Simulation summary

[DFT (r2SCAN)] niobium monoxide (Pm-3m, cubic): enthalpy of formation = -2.2 eV/atom; vs experimental value: formation enthalpy -405.8 kJ/mol (298 K)
[r2SCAN+rVV10] P41212 Ti5Si4(001) on Pnnm RuSb2(101) (remark: this method failed a lab check: work of separation): work of separation W_sep = 3.26 J/m^2
[r2SCAN+rVV10] AlInP2(112) [zincblende (110)] on top of Si(100), lattice match 4: work of separation W_sep = 1.51 J/m^2, shortest interatomic distance across the interface = 2.24 Å, interface dipole potential step ΔV = -0.0880 eV
[r2SCAN+rVV10 with HSE06 band edges] Pn-3m SiC2N4(100) on F-43m CdTe(100), fit 2: valence band offset Ev(SiC2N4) − Ev(CdTe) = -1.69 eV, conduction band offset Ec(SiC2N4) − Ec(CdTe) = 2.58 eV
[r2SCAN+rVV10] I4/mmm Ca4Bi2O(001) on Pbam Bi2Al4O9(100), fit 2: work of separation W_sep = 0.973 J/m^2, shortest interatomic distance across the interface = 2.14 Å, interface dipole potential step ΔV = 1.40 eV
[r2SCAN+rVV10] Au2O3(010) on top of Ta3N5(001): work of separation W_sep = 3.29 J/m^2, shortest interatomic distance across the interface = 2.06 Å, interface dipole potential step ΔV = 1.13 eV
[r2SCAN+rVV10 with HSE06 band edges] Au(111)/RbLuS2(0001) interface (remark: this method failed a lab check: a barrier's change between two metals on one substrate): n-type Schottky barrier height = 3.00 eV, p-type Schottky barrier height = 0.237 eV
[r2SCAN+rVV10 with HSE06 band edges] TaN(10-10) (P-6m2)/CaZrO3(010) interface (remark: this method failed a lab check: a barrier's change between two metals on one substrate): n-type Schottky barrier height = 2.55 eV, p-type Schottky barrier height = 3.08 eV
[r2SCAN+rVV10 with HSE06 band edges] PbS(110)/ZnGeAs2(101) junction: valence band offset Ev(PbS) − Ev(ZnGeAs2) = 0.105 eV, conduction band offset Ec(PbS) − Ec(ZnGeAs2) = -0.473 eV
[r2SCAN+rVV10] β-YF3-type YF3(010) with a CoAl(110) overlayer: interfacial spacing d = 2.48 Å
[r2SCAN+rVV10 with HSE06 band edges] Pm-3m CsBr(100) on Fd-3m Ge(100): valence band offset Ev(CsBr) − Ev(Ge) = -3.55 eV, conduction band offset Ec(CsBr) − Ec(Ge) = 1.35 eV
[r2SCAN+rVV10] MgGa2SnN4 (Pmn21) (remark: the crystal is unstable): −ΔE for reaction with Mg(s) = 1.36 eV per Mg atom
[r2SCAN+rVV10 with HSE06 band edges] BaCu2O2(001)/BaMgF4(010) junction: valence band offset Ev(BaCu2O2) − Ev(BaMgF4) = 5.18 eV, conduction band offset Ec(BaCu2O2) − Ec(BaMgF4) = -1.70 eV
[r2SCAN+rVV10 with HSE06 band edges] NdSe2(100)/Ge(100) junction (remark: 4f levels left out): valence band offset Ev(NdSe2) − Ev(Ge) = -0.697 eV, conduction band offset Ec(NdSe2) − Ec(Ge) = -0.924 eV
[r2SCAN+rVV10 with HSE06 band edges] NdRhO3(001)/SnO2(100) junction (remark: 4f levels left out): valence band offset Ev(NdRhO3) − Ev(SnO2) = 1.46 eV, conduction band offset Ec(NdRhO3) − Ec(SnO2) = 0.874 eV
[a fit to the RPA's screening (on r2SCAN's bands)] Sc6SeO12 (R-3, rhombohedral): screening parameter μ = 1.46 Å⁻¹
[HSE06 + SOC] CdS1−xSex (x = 0.8125)/In0.8125Ga0.1875P0.75Sb0.25 interface grown on GaSb(110) (remark: this method failed a lab check: barrier for electrons): conduction band offset Ec(In0.8125Ga0.1875P0.75Sb0.25) − Ec(CdS0.1875Se0.8125) = -0.00605 eV
[HSE06 + SOC] In0.3125Al0.6875As0.3125P0.6875/In0.0625Al0.5Ga0.4375As0.8125P0.1875 interface grown on In0.125Ga0.875As(001): conduction band offset Ec(In0.0625Al0.5Ga0.4375As0.8125P0.1875) − Ec(In0.3125Al0.6875As0.3125P0.6875) = 0.244 eV, valence band offset Ev(In0.3125Al0.6875As0.3125P0.6875) − Ev(In0.0625Al0.5Ga0.4375As0.8125P0.1875) = -0.354 eV, calculated band gap Eg of In0.3125Al0.6875As0.3125P0.6875 = 1.96 eV, calculated band gap Eg of In0.0625Al0.5Ga0.4375As0.8125P0.1875 = 1.85 eV
[hybrid DFT (HSE06)] LiGeS2 (P-1): calculated direct band gap = 2.98 eV, calculated electronic band gap Eg with SOC included = 2.98 eV
[r2SCAN+rVV10] Im-3m Nb(111) on P-6m2 InSe(0001) (remark: this method failed a lab check: work of separation): work of separation W_sep = 2.39 J/m^2
[r2SCAN+rVV10 with HSE06 band edges] R-3m CuRhO2(01-12) on R-3m CuAlO2(01-12): valence band offset Ev(CuRhO2) − Ev(CuAlO2) = 0.227 eV, conduction band offset Ec(CuRhO2) − Ec(CuAlO2) = -0.979 eV
[r2SCAN+rVV10 with HSE06 band edges] Ti(0001)/BaAl2O4(0001) interface (remark: this method failed a lab check: a barrier's change between two metals on one substrate): n-type Schottky barrier height = 1.20 eV, p-type Schottky barrier height = 4.44 eV
[r2SCAN+rVV10] I4/mmm Mn2Au(001) on Fm-3m Ni(100), fit 2: work of separation W_sep = 4.35 J/m^2, shortest interatomic distance across the interface = 2.39 Å, Φ(Mn2Au) − Φ(Ni) = -1.14 eV
[r2SCAN+rVV10 with HSE06 band edges] Co(0001) on MgTiO3(0001) (ilmenite structure): n-type Schottky barrier height = 2.04 eV